{"formula": "Ag1 Br6 Li1 Sn2", "sg": "R3, #146", "xc": "r²SCAN+rVV10", "calculated smallest same-k valence-to-conduction gap with SOC [eV]": 2.80}
{"formula": "In3 Ir1 Pd2 Y3", "sg": "P-62m, #189", "xc": "r2SCAN", "DOS at the Fermi level [per eV per atom]": 0.72}